Simulation summary

Within r²SCANh, ordered Mg0.5Cd0.5Se (Pmc2_1) is found to have a theoretical Eg^dir of 2.68 eV, a calculated density of 4.46 g/cm^3 and a ΔE vs. competing phases of 2 meV/atom.

Ni4Be3H (I-4m2) was studied in r2SCAN, where its formation energy equals -0.3 eV/atom.